Simulation summary

Formula & Symmetry & System & measured & Method & Remark & Result \\
\hline
Sr₅Ca₃Si₄ & Pm, no. 6 & La at the Sr position (site 3 of 5), site fraction 1/10 & - & r2SCAN & - & lattice constant a 8.052 Å; lattice constant b 4.958 Å; lattice constant c 9.259 Å; mean distance from the doped site to its 11 nearest neighbours 3.585 Å; change in volume per atom -0.775 % \\
Sr₃In₁₁ & C2/m, no. 12 & Tl at the In position (10-fold site), site fraction 1/22 & - & PBEsol & - & lattice constant a 12.24 Å; lattice constant b 14.20 Å; lattice constant c 4.862 Å; mean distance from the doped site to its 10 nearest neighbours 3.253 Å; change in volume per atom 0.553 % \\
rutile VO₂ & - & Co at the vanadium position, 12.5% Co-doped & - & PBEsol & - & lattice constant a 4.515 Å; lattice constant c 2.783 Å; mean distance from the doped site to its 6 nearest neighbours 1.900 Å; change in volume per atom -1.604 % \\
CuBO₂ & I-42d, no. 122 & Al at the B position, site fraction 1/10 & - & r2SCAN & - & lattice constant a 4.347 Å; lattice constant c 7.017 Å; mean distance from the doped site to its 4 nearest neighbours 1.748 Å; change in volume per atom 3.361 % \\
Tl₃PO₄ & P6₃, no. 173 & As at the P position, site fraction 1/4 & - & r2SCAN & - & lattice constant a 8.578 Å; lattice constant c 5.119 Å; mean distance from the doped site to its 4 nearest neighbours 1.698 Å; change in volume per atom 1.800 % \\
Sr₂Au₄ZnAl₃ & P-4m2, no. 115 & Ag at the Au position (site 2 of 3), 12.5% Ag-doped & - & r2SCAN & - & lattice constant a 4.523 Å; lattice constant c 10.43 Å; mean distance from the doped site to its 4 nearest neighbours 2.655 Å; change in volume per atom 0.203 % \\
GdCd2 & P6/mmm & Lu substituting for Gd, 8.33% Lu & - & PBEsol & - & lattice constant a 4.912 Å; lattice constant c 3.370 Å; mean distance from the doped site to its 14 nearest neighbours 3.291 Å; change in volume per atom -0.382 % \\
HfZrVS₆ & - & Ta at the vanadium position in a sheet, site fraction 1/4 & - & PBEsol & - & lattice constant a 6.065 Å; height between the outermost atoms 2.918 Å; mean distance from the doped site to its 6 nearest neighbours 2.445 Å; change in area per atom 1.000 % \\
Ga₄PAs₃ & Pm, no. 6 & - & - & r2SCAN & - & lattice constant a 6.874 Å; lattice constant b 3.968 Å; lattice constant c 13.16 Å \\
Ba₄GeP & P4/mmm, no. 123 & C at the P position, site fraction 1/4 & - & PBEsol & - & lattice constant a 5.388 Å; lattice constant c 7.605 Å; mean distance from the doped site to its 8 nearest neighbours 3.053 Å; change in volume per atom -3.673 % \\
Y₂MnSe₄ & I4₁/amd, no. 141 & Ga at the Mn position, site fraction 1/4 & - & r2SCAN & - & lattice constant a 8.190 Å; lattice constant c 11.55 Å; mean distance from the doped site to its 4 nearest neighbours 2.559 Å; change in volume per atom -0.243 % \\
Zn₂SeTe & P1, no. 1 & P at the Se position (site 1 of 2), site fraction 1/8 & - & r2SCAN & - & lattice constant a 4.129 Å; lattice constant b 7.208 Å; lattice constant c 7.205 Å; mean distance from the doped site to its 4 nearest neighbours 2.309 Å; change in volume per atom -1.012 % \\
CrHfCN & P4/mmm, no. 123 & - & - & r2SCAN & - & lattice constant a 3.166 Å; lattice constant c 4.348 Å \\
Ti₄As₃ & I-43d, no. 220 & Si at the As position, site fraction 1/12 & - & r2SCAN & - & lattice constant a 7.659 Å; mean distance from the doped site to its 8 nearest neighbours 2.623 Å; change in volume per atom -0.369 % \\
Hf₃Co₄Si₄ & Immm, no. 71 & - & - & PBEsol & - & lattice constant a 3.726 Å; lattice constant b 6.388 Å; lattice constant c 12.48 Å \\
BaCuSn & P-6m2, no. 187 & Ni at the Cu position, site fraction 1/8 & - & PBEsol & - & lattice constant a 4.443 Å; lattice constant c 5.047 Å; mean distance from the doped site to its 3 nearest neighbours 2.505 Å; change in volume per atom -0.606 % \\
IrSn₂ & Fm-3m, no. 225 & Ag at the Sn position, site fraction 1/16 & - & r2SCAN & - & lattice constant a 6.356 Å; mean distance from the doped site to its 4 nearest neighbours 2.840 Å; change in volume per atom -0.255 % \\
CuTiGe & I4/mmm, no. 139 & Ga at the Ge position, site fraction 1/18 & - & r2SCAN & - & lattice constant a 3.635 Å; lattice constant c 13.13 Å; mean distance from the doped site to its 9 nearest neighbours 2.579 Å; change in volume per atom 0.069 % \\
Y₅Cu₄Ga & P4/mmm, no. 123 & Ge at the Ga position, site fraction 1/4 & - & r2SCAN & - & lattice constant a 3.479 Å; lattice constant c 17.48 Å; mean distance from the doped site to its 8 nearest neighbours 3.062 Å; change in volume per atom -0.071 % \\
Cd2AlBiO6 & R3 & In substituting for Cd (site 2 of 2), 1 in 8 & - & r2SCAN & - & lattice constant a 5.383 Å; lattice constant c 14.86 Å; mean distance from the doped site to its 6 nearest neighbours 2.223 Å; change in volume per atom 0.060 % \\
CaPb2Te3 & - & (010) film, about 10 Å thick & - & PBEsol & - & lattice constant a 4.526 Å; lattice constant b 13.62 Å; mean distance to the nearest neighbour 3.113 Å; height between the outermost atoms 6.460 Å \\
Cd₂SnSiAs₄ & I-4, no. 82 & - & - & HSE06 & - & lattice constant a 6.021 Å; lattice constant c 11.50 Å; density 5.348 g/cm³; mean distance to the nearest neighbour 2.469 Å; shortest distance between two atoms 2.364 Å \\
LaMnF₅ & C2/c, no. 15 & Ca at the La position, site fraction 1/4 & - & r2SCAN & not the ground state & lattice constant a 9.312 Å; lattice constant b 6.903 Å; lattice constant c 7.842 Å; mean distance from the doped site to its 7 nearest neighbours 2.342 Å; change in volume per atom -5.026 % \\
Ca₂HfPbO₆ & P2₁/c, no. 14 & F at the O position (site 1 of 3), site fraction 1/24 & - & r2SCAN & - & lattice constant a 5.623 Å; lattice constant b 5.863 Å; lattice constant c 9.857 Å; mean distance from the doped site to its 3 nearest neighbours 2.300 Å; change in volume per atom 1.608 % \\
Ru₂PtCoAl₄ & P4/mmm, no. 123 & - & - & r2SCAN & - & lattice constant a 4.215 Å; lattice constant c 5.879 Å \\
TbGa₂ & P6/mmm, no. 191 & - & a = 4.209, c = 4.095 Å (AlB2 type) & PBEsol & - & lattice constant a 4.191 Å; lattice constant c 3.986 Å; density 8.170 g/cm³; mean distance to the nearest neighbour 2.658 Å; shortest distance between two atoms 2.420 Å \\
MnTe₂ & P-3m1, no. 164 & Al at the Mn position, site fraction 1/9 & - & r2SCAN+rVV10 & - & lattice constant a 3.916 Å; lattice constant c 5.986 Å; mean distance from the doped site to its 6 nearest neighbours 2.749 Å; change in volume per atom 0.851 % \\
L12 TiPt₃ & - & Zr at the Pt position, 16.7% Zr-doped & - & r2SCAN & - & lattice constant a 3.983 Å; mean distance from the doped site to its 12 nearest neighbours 2.816 Å; change in volume per atom 4.817 % \\
Ge5Si & P-6m2 & - & - & r2SCAN & - & lattice constant a 3.965 Å; lattice constant c 19.64 Å \\
pyrite-type SiN₂ & - & Ag at the Si position, site fraction 1/16 & - & r2SCAN & - & lattice constant a 4.476 Å; mean distance from the doped site to its 6 nearest neighbours 2.061 Å; change in volume per atom 2.450 % \\
KGa3 & F222 & Hg substituting for Ga (6-fold site), 1 in 18 & - & r2SCAN & - & lattice constant a 8.809 Å; lattice constant b 8.862 Å; lattice constant c 14.86 Å; mean distance from the doped site to its 6 nearest neighbours 2.790 Å; change in volume per atom 1.315 % \\
Mn₂VPO₇ & Cm, no. 8 & Al at the Mn position, site fraction 1/8 & - & r2SCAN & - & lattice constant a 6.425 Å; lattice constant b 8.470 Å; lattice constant c 4.806 Å; mean distance from the doped site to its 6 nearest neighbours 1.976 Å; change in volume per atom -1.604 % \\